[PBEsol on HSE06 geometries] 4H-CSi, nearest-neighbor Oᵢ–Ti_Si pair, 4H polytype, charge -1, spin 1/2, on the quasi-cubic site of Si, about Cs symmetry, nucleus: Ti with 1 O at 1.95 Å and 4 C at 2.03 to 2.08 Å, part of the defect and with the most spin (remark: transition-metal guests' couplings missed their lab check; this charge is never the stable one; sensitive to the k-mesh; rough, as it's sensitive to the k-mesh; the orbital term is left out, and may be large): axial ⁴⁷Ti hyperfine coupling b (A∥ = a + 2b) = -6.97 MHz